Computed values

When the (101) surface of Sc5Co4Pd (P4/mmm) (9.1 Å film) is calculated with HSE, the vacuum work function is 3.31 eV.
When the V_Hf^0 defect in a sheet of HfZrS2Te2 (simulation box of 36 atoms) is calculated with r²SCAN, the vacuum work function is 5.99 eV.
When the (110) surface of CrIr intermetallic (P4/mmm, #123) (thickness t = 9.3 Å) is calculated with GGA-PBEsol (remark: doubtful), the vacuum work function is 4.98 eV.
We ran r²SCAN on the (0001) surface of BaPb3 intermetallic (R-3m, #166) (thickness t = 5.7 Å) and found that its vacuum work function is 2.60 eV.
When a (100) film of Zr2Ni2Sb (about 10 Å thick (on the ordered crystal's own axes), with Au for the outermost Ni) is calculated with GGA-PBEsol, the vacuum work function is 4.18 eV.
When the (10-10) surface of lanthanum cobalt aluminum silicide (La3CoAl3Si2) (P-62m, #189) (thickness t = 18.4 Å) is calculated with HSE, the vacuum work function is 2.67 eV.
When the (100) surface of strontium palladium antimonide (SrPd2Sb) (Pnma, #62) (thickness t = 11.6 Å) is calculated with r²SCAN, the vacuum work function is 4.16 eV.
We ran SOGGA on the (10-11) surface of Sr6Pt2Au intermetallic (P-31m, #162) (thickness t = 9.5 Å) and found that its vacuum work function is 2.57 eV.
When the (110) surface of Zr3GeO (Cmcm, #63) (thickness t = 6.7 Å) is calculated with vdW-DF2, the vacuum work function is 3.85 eV.
When the (110) surface of Sc2HfCu intermetallic (P4/mmm, #123) (thickness t = 8.9 Å) is calculated with r²SCAN+SOC, the vacuum work function is 3.23 eV.
When the (11-20) surface of Zr2Ni3Sn2 intermetallic (R3m, #160) (thickness t = 8.7 Å) is calculated with r²SCAN, the vacuum work function is 4.12 eV.
When the (101) surface of HfTa4Si3 (I4/mcm) (11.3 Å film) is calculated with HSE, the vacuum work function is 4.09 eV.
When the (001) surface of YIr4Ga6 intermetallic (I-42m, #121) (thickness t = 9.2 Å) is calculated with r²SCAN, the vacuum work function is 4.71 eV.
When the (110) surface of Sc2PdAg intermetallic (Fm-3m, #225) (thickness t = 4.7 Å) is calculated with r²SCAN+rVV10+SOC, the vacuum work function is 3.56 eV.
We ran GGA-PBEsol on the (001) surface of yttrium germanide (YGe) (I41/amd, #141) (thickness t = 10.6 Å) and found that its vacuum work function is 2.63 eV.
We ran r²SCAN on the (001) surface of Co2Ge (dicobalt germanide) (P4/nmm, #129) (thickness t = 17.5 Å) and found that its vacuum work function is 4.53 eV.